{"formula": "amorphous HfO2 with 6.7 OH per nm²", "case": "H2O adsorbed on a full inhibitor layer of CF3COOH (bound by CF3COOH + OH* → C2O2F3* + H2O; 4.2 per nm²), 1.19 nm² cell, gas at 10 Pa", "xc": "transition-state theory on ωB97M-V//r2SCAN+rVV10", "remark": "r2SCAN+rVV10 missed its lab check on layers' densities and losses; one patch of a glass that a learned potential made", "lg θeq for molecular adsorption at 250 °C, with no reactions considered": -0.6}
{"formula": "amorphous SiO2 slab bearing 4.1 surface Si-CH3 groups per nm²", "case": "bis(cyclopentadienyl)ruthenium adsorbed, 1.45 nm² surface unit cell, gas-phase pressure of 10 Pa", "xc": "transition-state theory on ωB97M-V//r2SCAN+rVV10", "remark": "not checked against measurements; one patch of a glass that a learned potential made; the slab may have a lower form", "lg θeq for molecular adsorption at 250 °C, with no reactions considered": -7.2}
{"formula": "clean TiN(100) surface", "case": "H2 adsorbed on a full inhibitor layer of thiophene (bound by thiophene → C4H3S* + ½ H2; 3.9 per nm²), 1.78 nm² surface unit cell, gas-phase pressure of 10 Pa", "xc": "transition-state theory on r2SCAN+rVV10", "remark": "this method missed its lab check on layers' densities and losses", "lg θeq for molecular adsorption at 250 °C, with no reactions considered": -8.3}
{"formula": "Cu (111), bare", "case": "tetrakis(dimethylamido)hafnium adsorbed on a full inhibitor layer of isopropanol (bound by iPrOH → C3H7O* + ½ H2; 3.4 per nm²), 1.48 nm² surface unit cell, gas-phase pressure of 10 Pa", "xc": "transition-state theory on rev-vdW-DF2//r2SCAN+rVV10", "remark": "not checked against measurements; with estimated vibrations", "lg θeq for molecular adsorption at 250 °C, with no reactions considered": -11.6}
{"formula": "bare W(110)", "case": "H2 adsorbed on a full inhibitor layer of ethanethiol (bound by EtSH → C2H5S* + ½ H2; 6.1 per nm²), 1.48 nm² cell, gas at 10 Pa", "xc": "transition-state theory on optB88-vdW//r2SCAN+rVV10", "remark": "r2SCAN+rVV10 missed its lab check on layers' densities and losses", "lg θeq for molecular adsorption at 250 °C, with no reactions considered": -6.0}